Simulation summary

We ran HISS on an O vacancy with added S near the interface of amorphous HfO2 on amorphous SiO2 (0.3 Å into the amorphous HfO2 from interface 1) (remark: one site in one model; the glass itself may hold the carrier; the same calculation in HSE06 missed its lab check) and found that its 0/-1 CTL referenced to the VBM of amorphous HfO$_2$ is 5.79 eV and its -1/-2 CTL referenced to the VBM of amorphous HfO$_2$ is 6.27 eV.
When interstitial O near the interface of amorphous HfO2 on amorphous Al2O3 (3.2 Å into the amorphous HfO2 from interface 2, bonded to 1 Al + 1 Hf + 1 O at charge +2, bonded to 1 Al + 2 Hf at charge -2) is calculated with DFT-r2SCAN (remark: one site in one model; its depth differs with its charge; the same calculation in HSE06 missed its lab check), the 0/-2 CTL referenced to the VBM of amorphous HfO$_2$ is 1.00 eV.